Computed values

electron-attachment-induced cleavage of vapor-phase NbF2Cl3 into neutral NbF2Cl2 and the atomic chlorine anion | PBE0-D3(BJ)//ωB97X-D3(BJ) (remark: not checked against measurements) | thermochemical threshold at 0 K -0.31 eV
clean (100)-oriented TiN surface, reaction ZrCl4 → ZrCl3* + Cl* at a full inhibitor layer of butanethiol (bound by BuSH → C4H9S* + ½ H2; 5.6 per nm²), 1.78 nm² periodic slab, gas held at 10 Pa | transition-state theory on r2SCAN+rVV10 (remark: not checked against measurements; from a constrained structure, not a true saddle; other bonds change too; the inhibitors move aside, over an unknown barrier; the reference layer relaxed to a lower form; the top may be a constrained point on the way into the layer; with estimated vibrations) | log10(net TOF / s⁻¹) at 150 °C, without competing reactions -31.8 | log10(net TOF / s⁻¹) at 250 °C, without competing reactions -25.7 | log10(net TOF / s⁻¹) at 350 °C, without competing reactions -21.5
AlHf in Cmcm, no. 63, Hf_i defect | r2SCAN (remark: not checked against measurements; its lowest form is Hf on Al's site plus Al interstitial) | migration volume along a 3.2 Å^3 | Vineyard attempt frequency along a 44 THz | magnitude of the imaginary frequency at the saddle point for migration along a 2.2 THz
pair of neutral In and Sb atoms in vacuum, pair energy minus the sum of the isolated-atom energies, lowest state found | scalar-relativistic LDA (remark: not checked against measurements) | interaction energy at a separation of 0.35 Å 9250.5 eV | interaction energy at a separation of 0.4 Å 6433.6 eV | interaction energy at a separation of 0.45 Å 4674.4 eV | interaction energy at a separation of 0.5 Å 3475.2 eV | interaction energy at a separation of 0.6 Å 1970.9 eV | interaction energy at a separation of 0.7 Å 1142.5 eV
a bilayer of WSSe (S-W-Se from the bottom) in AbA BaB stacking, sites lettered from the bottom, anions in capitals | optB86b-vdW (remark: not checked against measurements; sensitive to the choice of valence shells) | d_int (distance between the layers' facing atomic planes) 3.133 angstrom
LiLuSn in P63mc, no. 186, structure optimized with r2SCAN | r2SCAN + Boltzmann transport with a constant mean free path (remark: not checked against measurements) | transverse orbital magnetoresistance ratio averaged over three axes for field times mean free path of 100 T nm 12 % | transverse orbital magnetoresistance ratio averaged over three axes for field times mean free path of 1000 T nm 270 % | ordinary (orbital) longitudinal magnetoresistance averaged over three axes at a field–mean-free-path product of 100 T nm 5.7 % | ordinary (orbital) longitudinal magnetoresistance averaged over three axes at a field–mean-free-path product of 1000 T nm 55 %
freestanding (001)-oriented Hf0.5Zr0.5O2 thin film 2 cation layers thick, cut from the ferroelectric orthorhombic Pca2_1 phase, P ∥ c, alternating Hf/Zr planes, 2 H2O(ads)/26 Å² on each face | r2SCAN+rVV10 (remark: not checked against measurements; it may have no barrier to the lower form; only metastable) | effective CN in cation plane 1, counted from the surface toward which the polarization points 6.6 | effective CN in cation plane 2, counted from the surface toward which the polarization points 7.5
ZrO2:Ga,V (6.25 and 6.25 cat%, respectively) in the monoclinic P21/c phase, unstressed, disorder represented by a single Zr28Ga2V2O64 quasirandom cell | r2SCAN+rVV10 | mean static k value at fixed strain 21.9 | minimum principal static dielectric constant (clamped, constant strain) 16.8 | intermediate principal value of the clamped static dielectric tensor 23.7 | maximum principal static dielectric constant, strain-clamped 25.2
Cu2O(100) with 5.6 bridging OH per nm² (a model of copper's native oxide), acetic acid adsorbed, 1.43 nm² cell | transition-state theory on optB88-vdW//r2SCAN+rVV10 (remark: not checked against measurements) | activation energy of non-dissociative desorption at 250 °C (Arrhenius) 0.80 eV | common logarithm of k_des in s⁻¹ for the molecularly adsorbed species leaving intact at 150 °C 7.7 | common logarithm of k_des in s⁻¹ for the molecularly adsorbed species leaving intact at 250 °C 9.6 | common logarithm of k_des in s⁻¹ for the molecularly adsorbed species leaving intact at 350 °C 10.8 | common logarithm of k_des in s⁻¹ for the molecularly adsorbed species leaving intact at 450 °C 11.7
the reaction CH3N(C)CH2C* → CH3NC* + CH2C* on Al/Co-terminated CoAl(110) | rev-vdW-DF2 (remark: this method missed its lab check) | intrinsic activation energy of the surface step, from the adsorbed reactant 1.04 eV
O* on clean MgO(100), adsorbate loading of 0.71 per nm² | RPBE-D3//r2SCAN+rVV10 (remark: not checked against measurements) | electronic adsorption energy ΔE_ads, exothermic negative -2.06 eV | ΔE_ads relative to ½ O2(g) 0.83 eV
amorphous oxide with a metal composition of In:Ga:Zn = 5:1:3, In atom (bonded to 6 O at 2.07 to 2.31 Å), defect-free quenched configuration #1 | r2SCAN (remark: such values missed their lab check, which had only other elements; a learned potential made the glass) | C_Q(¹¹⁵In) 217 MHz | asymmetry parameter of the nuclear quadrupole interaction 0.32
amorphous SiO2 surface at a coverage of 4.1 OH per nm², C atom (in C2H5Ga; bonded to 3 H and C) of the adsorbed product of the step O-H* + O-GaEt2* → (O)2GaEt* + C2H6 (earlier: GaEt3 binds at O-H and loses Et as C2H6), coverage = 0.69/nm2 | r2SCAN on r2SCAN+rVV10 geometries (remark: one small patch, and a learned potential made the glass; the surface is metastable, as it has a lower form; the product may have lower forms) | initial-state Bader charge of C (no core hole) 0.01 e | atoms-in-molecules (AIM) charge on C with the core vacancy present and its charge counted -1.09 e | gain in QTAIM electron population of the adsorbate due to the core hole (exaggerates the charge transfer) 0.12
amorphous In-Ga-O with In:Ga = 3:1, In atom (neighbours O at 2.08, 2.16, 2.22, 2.24 and 2.31 Å; H at 1.96 Å; nearest metal In at 3.04 Å; 1.96 Å from the defect) at an O vacancy holding one H (charge +1; as H on metal; the missing O was bonded to 3 In and 1 Ga; nearest metals In at 2.0 Å, In at 2.2 Å, In at 2.3 Å, Ga at 2.9 Å and In at 3.7 Å) | r2SCAN (remark: not checked against measurements; a learned potential made the glass; without the cell's charged background, about 0.2 eV higher per unit of positive charge; with the core hole its sign may differ) | initial-state indium 1s core-electron binding energy minus its mean value in the film without defects 0.35 eV | defect-induced initial-state shift in the In 1s binding energy of the same atom 0.73 eV
clean copper (111) versus OH-terminated amorphous Ta2O5 (4.7 OH/nm²), initial uptake of HfCl4 after the inhibitor trimethoxy(propyl)silane (100 Pa; a full layer wherever it stays), P_prec = 10 Pa | transition-state theory on rev-vdW-DF2//r2SCAN+rVV10 (no better than guessing on published processes) (remark: this method missed its lab check on sticking probabilities; first steps on ideal surfaces, not a film's selectivity; one patch of a glass that a learned potential made; the limits are for a further step that takes 1 s or no time; the slab has a lower form; this approach missed its lab check on selectivity; uptake on Ta2O5 may be too high) | lower bound on log10(r_uptake on Cu(111) / r_uptake on Ta2O5) at 150 °C -8.8 | lower bound on log10(r_uptake on Cu(111) / r_uptake on Ta2O5) at 250 °C -10.2 | upper bound of log_10(r_Cu(111)/r_Ta2O5), r = uptake rate, at 150 °C 0.0 | upper bound of log_10(r_Cu(111)/r_Ta2O5), r = uptake rate, at 250 °C 0.0
pair of neutral N and Rh atoms in vacuum, pair energy minus the sum of the isolated-atom energies, lowest state found | scalar-relativistic ωB97M-V (remark: not checked against measurements) | interaction energy at a separation of 1 Å 28.85 eV | interaction energy at a separation of 1.1 Å 13.92 eV | interaction energy at a separation of 1.2 Å 5.431 eV | interaction energy at a separation of 1.3 Å 0.734 eV | interaction energy at a separation of 1.4 Å -1.721 eV | interaction energy at a separation of 1.5 Å -2.971 eV